First-principles data

r²SCAN+rVV10 gives CsHfO2F (space group P4/mmm) an enthalpy of formation of -3.27 eV atom⁻¹.